Calculated properties

native oxide of tungsten, modeled as amorphous WO₃ with 4.1 OH per nm², reaction O-H* + Mo(C6H6)2 → O-Mo(C6H6)(C6H6·H)*, lateral cell area: 1.46 nm² by rev-vdW-DF2//r²SCAN+rVV10 (remark: not checked against measurements; a structure isn't fully relaxed; one patch of a glass that a learned potential made) → ΔE_rxn (separated reactants → adsorbed products) -0.92 eV
amorphous HfO2 with 6.7 OH per nm², reaction O-H* + Mo(C6H6)2 → O-Mo(C6H6)(C6H6·H)*, 1.19 nm² cell by r²SCAN+rVV10 (remark: one patch of a glass that a learned potential made) → final-state (FS) bond length of the new H–C bond 1.10 Å, final-state (FS) bond length of the new Mo–O bond 2.00 Å
beta-trisilicon tetranitride (No. 176), Zr-for-Si substitution, charge q = 0, n_def = 1×10²⁰ cm⁻³ by PBEsol (partly with r²SCAN force constants) + T-matrix and Boltzmann transport (remark: the same calculation in r2SCAN missed its lab check; may not be converged in the phonon mesh; this method makes the pure crystal's conductivity far too high) → 300 K lattice thermal conductivity k⊥c 44.9 W/mK, lattice contribution to the thermal conductivity in the c direction at 300 K 82.4 W/mK
InGaZnO₄ quenched into the amorphous state at 270 K ps⁻¹, In atom (neighbours O at 2.04, 2.11, 2.15, 2.16 and 2.21 Å; nearest metal In at 3.13 Å; 2.56 Å from the defect) at an O vacancy (charge +1; the missing O was bonded to 2 In and 1 Ga; nearest metals Ga at 2.0 Å, In at 2.3 Å, In at 2.6 Å, Zn at 2.8 Å and In at 3.1 Å) by DFT-r2SCAN (remark: a learned potential made the glass; this form is never the stable one in HSE06) → s-channel spin population in the atom's projector augmented-wave sphere 0.004 electrons, p contribution to the atom's net spin in its projector augmented-wave (PAW) sphere 0.003 electrons, atomic d spin population ρd within the PAW radius 0.002 electrons
interstitial C at the Σ9 (114)[1-10] symmetric tilt grain boundary in bcc W, one C atom per 0.21 nm² of boundary, pulled along its normal at 0 K with the lateral lattice held, 34-site bicrystal 4.5 Å across at its narrowest with boundaries 13 Å apart, strain counted from the clean bicrystal's length by DFT-r2SCAN (remark: not fully relaxed) → r_void (largest void, to the closest nucleus) at 18% applied strain 3.0 Å, largest lateral slip between neighbouring atoms (at 18% strain) 1.1 Å
gas-phase dissociative electron attachment e⁻ + RhCp(cod) → Rh(cod) + Cp⁻, cod: 1,5-cyclooctadiene by r²SCAN-D4//ωB97X-D3(BJ) (remark: not checked against measurements) → thermodynamic threshold energy at 0 K 2.20 eV
CuAl2 (I4/mcm), Ag on Al's site, rich limits set by the pure elements or spontaneous vacancies, ignoring other compounds by optB86b-vdW on r²SCAN geometries (remark: not checked against measurements) → E_sol(Ag), Cu-rich, μ_Ag = E_bulk(Ag) 0.35 eV, E_sol(Ag), Al-rich, μ_Ag = E_bulk(Ag) 0.59 eV
monoclinic zirconium oxide (No. 14), Fe-for-Zr substitution, charge +2, spin 3, about C1 symmetry, nucleus: O with 1 Fe at 1.94 Å and 3 Zr at 2.26 to 2.73 Å, 1.94 Å from the atom with the most spin by DD-PBE0 on HSE06 geometries → ¹⁷O isotropic hyperfine coupling constant -6.53 MHz, anisotropic ¹⁷O hyperfine coupling constant b (A∥ = a + 2b) -3.42 MHz, eQV_zz/h at the ¹⁷O nucleus -3.26 MHz, N↑ − N↓ in the atom's Voronoi cell 0.163 electrons
the gas-phase oxidative addition PtCl2(CO)2 + NH3 → PtH(NH2)Cl2(CO)2 by ωB97X-D3(BJ) → internuclear distance R(N-H) of the ruptured bond in the reaction product 2.49 Å, MBO of the broken N–H bond in the product 0.03, Pt-N distance in the product (new bond) 2.00 Å, Mayer's bond order for the new platinum-nitrogen bond in the reaction product 0.89, Pt-H distance in the product (new bond) 1.53 Å, Mayer's bond order for the new platinum-hydrogen bond in the reaction product 0.86
amorphous Ga-Zn oxide (Ga:Zn = 5:1), O atom (bonded to 2 Ga and 1 Zn; 2.64 Å from the defect) at interstitial H (charge -1; as H on metal; nearest metals Ga at 1.6 Å, Ga at 2.4 Å, Ga at 2.9 Å, Ga at 3.0 Å and Zn at 3.1 Å) by LAK on r²SCAN geometries (remark: such values missed their lab check; a learned potential made the glass; usually not the lowest form at this charge) → ¹⁷O quadrupole coupling C_Q (eQV_zz/h) 4.94 MHz
product complex of the gas-phase ligand exchange IrF6 + SiH3N(CH3)2 → Ir(N(CH3)2)F5 + SiH3F, quartet PES by ωB97X-D3(BJ) → iridium–fluorine distance for the bond that the reaction cleaves 3.72 Å, Mayer bond order (MBO) of the Ir–F bond cleaved during the reaction 0.00, silicon–nitrogen distance for the bond that the reaction cleaves 4.12 Å, Mayer bond order (MBO) of the Si–N bond cleaved during the reaction 0.00, iridium–nitrogen distance for the bond that the reaction forms 1.99 Å, Mayer bond order of the new Ir–N bond made by the reaction 0.76
non-crystalline GeS₂, reaction Ge-S + H2O → Ge-OH + H-S of one molecule with one Ge-S bond, for one representative 2.23 Å Ge–S bond, attacked Ge coordinated by 4 S, leaving S by 2 Ge, Ge–S–Ge angle 109° by r²SCAN+rVV10 (remark: this method missed its lab check on reaction energies; a learned potential made the glass) → ΔrG at 25 °C and gas partial pressures of 1 bar each 0.86 eV, ΔrG at 400 °C and gas partial pressures of 1 bar each 1.46 eV, ΔrG at 900 °C and gas partial pressures of 1 bar each 2.20 eV
gaseous Ir(acac)(C2H4), name: (acetylacetonato)(ethylene)iridium by ωB97X-D3(BJ) → Ir partial atomic charge (Hirshfeld) 0.18 e, q_Hirshfeld(acac) -0.07 e, Hirshfeld charge of the ethene ligand -0.11 e
RhF₂⁻ formation by electron attachment to gas-phase RhF₂Cl with loss of a neutral chlorine atom by PBE0-D3(BJ)//ωB97X-D3(BJ) (remark: not checked against measurements) → thermodynamic threshold energy at 0 K -0.33 eV
4H-carborundum (No. 186), F-P pair (F_C–P_C), 4H polytype, charge +2, on the C site with 4 Si at 1.89 Å, atom: P with 4 Si at 2.16 to 2.22 Å, part of the defect by DFT-r2SCAN → net Bader charge on P in the ground state -1.95 e
RuCl(CO)₂(ads) → RuCl(CO)(ads) + CO(ads) on RuAl(100) with Al termination by optB88-vdW//rev-vdW-DF2 (remark: this method puts whole depositions too far uphill) → ΔrE for separately adsorbed species 1.17 eV